Within ωB97M-V//r²SCAN+rVV10, the reaction Hf(acac)3* + F* + Sn(acac)2(g) → Hf(acac)4* + SnF(acac)(g) at a top Hf atom (originally bonded to 6 F; already out on the surface, 6.3 Å from its lattice site) on surface-fluorinated monoclinic HfO2(-111) (F coverage: 18.3 atoms/nm²) (rebuilt surface geometry, in-plane cell area 1.31 nm²) (remark: not checked against measurements; a state may be metastable; crowded by its periodic images; the surface has many rebuilt forms, and lower ones may exist; the surface is metastable, as it has a lower form) is found to have a reaction energy of the ligand's uptake of 0.33 eV.
Within rev-vdW-DF2//r²SCAN+rVV10, the reaction Ga(C2H5)* + F* + Zn(C2H5)2(g) → Ga(C2H5)2* + ZnF(C2H5)(g) at the added Ga atom (originally bonded to 6 F) on GaF3(01-12) with one added GaF3 unit (2.01 nm² surface cell) (remark: not checked against measurements) is found to have a reaction energy of the ligand's uptake of -0.24 eV.